First-principles data

Stillinger-Weber (force field) predicts that Zn<sub>5</sub>S<sub>2</sub>Se<sub>2</sub>Te in No. 160 (+2.4% biaxial strain parallel to (10-10)) has a strain energy of 11.05 meV atom⁻¹ and an average of the two in-plane principal stresses (tension taken as positive) of 3.135 GPa.

MACE-MPA-0 (machine-learned potential) predicts that CrN in I4/mmm (-2.4% biaxial strain in the (100) plane) has a strain energy of 6.434 meV atom⁻¹ and an average of the two in-plane principal stresses (tension taken as positive) of -5.606 GPa.

Stillinger-Weber (force field) gives Zn<sub>4</sub>CdS<sub>5</sub> in No. 160 ((10-10) in-plane biaxial strain of +2.4%, no out-of-plane cell relaxation) a strain energy of 12.18 meV atom⁻¹ and an average of the two in-plane principal stresses (tension taken as positive) of 3.702 GPa.

PBE predicts that B3 AlP (+1.5% biaxial strain parallel to (001)) has a strain energy of 3.615 meV atom⁻¹ and an average of the two in-plane principal stresses (tension taken as positive) of 1.823 GPa.

r²SCAN gives LuLaCO in No. 160 (uniaxial [0001] strain of +3%) a strain energy of 7.585 meV atom⁻¹ and an axial stress under uniaxial loading (tensile positive) of 5.117 GPa.

PET-OMat-S+D3(BJ) (machine-learned potential) gives HgZnSTe in No. 25 (+3% shear deformation between [100] and [001]) a strain energy of 1.883 meV atom⁻¹ and a shearing stress of 0.723 GPa.

PBE gives GeSiO4 in Cmmm (+4.5% shear strain between [010] and [100]) a strain energy of 4.765 meV atom⁻¹ and a shearing stress of 3.853 GPa.

PBEsol predicts that ZnSiO3 in Ibam (+1.5% biaxial strain in the (001) plane) has a strain energy of 2.542 meV atom⁻¹ and an average of the two in-plane principal stresses (tension taken as positive) of 2.081 GPa.

PBE gives Pb<sub>2</sub>SSe in No. 166 (uniaxial [0001] strain of +4.5%) a strain energy of 8.940 meV atom⁻¹ and an axial stress under uniaxial loading (tensile positive) of 2.362 GPa.

PET-MAD-S 1.6 (machine-learned potential) gives InN in F-43m (+3% biaxial strain in the (111) plane, other dimensions held) a strain energy of 27.54 meV atom⁻¹ and an average of the two in-plane principal stresses (tension taken as positive) of 8.754 GPa.

PBE gives Zn5Se4Te in I-4m2 (+2% biaxial strain in the (100) plane, other dimensions held) a strain energy of 7.044 meV atom⁻¹ and an average of the two in-plane principal stresses (tension taken as positive) of 2.329 GPa.

PET-OMAD-S (machine-learned potential) gives W<sub>2</sub>Si<sub>3</sub>C<sub>5</sub> in No. 119 (-3% biaxial strain parallel to (001)) a strain energy of 20.35 meV atom⁻¹ and an average of the two in-plane principal stresses (tension taken as positive) of -10.12 GPa.

PBE predicts that chalcopyrite AlAgSe<sub>2</sub> ((100) in-plane biaxial strain of -4.5%, no out-of-plane cell relaxation) has a strain energy of 39.96 meV atom⁻¹ and an average of the two in-plane principal stresses (tension taken as positive) of -6.202 GPa.

rigid-ion Morse (force field) predicts that columbite-type SnO<sub>2</sub> (uniaxial [100] strain of -2.25%) has a strain energy of 3.394 meV atom⁻¹ and an axial stress under uniaxial loading (tensile positive) of -3.995 GPa.

PET-OMAD-S (machine-learned potential) predicts that MoNbN<sub>2</sub> in No. 194 (+1.5% biaxial strain parallel to (0001)) has a strain energy of 8.759 meV atom⁻¹ and an average of the two in-plane principal stresses (tension taken as positive) of 9.017 GPa.

rigid-ion Morse (force field) gives Ti<sub>2</sub>SrBaO<sub>6</sub> in No. 123 (+1.2% biaxial strain parallel to (100)) a strain energy of 2.417 meV atom⁻¹ and an average of the two in-plane principal stresses (tension taken as positive) of 2.557 GPa.